Computed values

Compound & Case & Theory & Remark & ¹¹⁵In NQCC (C_Q) [MHz] \\
\hline
amorphous-phase InGaZnO$_4$ & In atom (bonded to 6 O; 3.02 Å from the defect) at interstitial H (charge -1; as a hydroxyl; nearest metals Zn at 2.4 Å, Zn at 2.5 Å, Zn at 2.6 Å, In at 2.6 Å and Ga at 2.8 Å) & LAK on r2SCAN geometries & such values missed their lab check, which had only other elements; a learned potential made the glass; it may ionize in a larger cell; metals trap two of the electrons, and in HSE06 such forms are almost never as stable as charge +1 & -203 \\